Hf3AuCu2Zn3 [P-62m] | hybrid DFT (HSE06) | computed electronic band gap: 0.00 eV